First-principles data

crystal	space group	case	method	remark	result	expt.
Fe7Al	I4/mmm	+3.6% biaxial strain in the (001) plane, other dimensions held	HSE06	-	net moment 2.42 μB/atom	-
Cr7S8	C2/m, no. 12	-	GGA-PBEsol	not the ground state	density 4.857 g/cm³; mean distance to the nearest neighbour 2.325 Å; lattice constant a 10.78 Å; lattice constant b 6.749 Å; lattice constant c 7.890 Å; β of the conventional cell 132.4 °	Cr7S8 (phase not stated): density 4.303 g/cm³ (x-ray)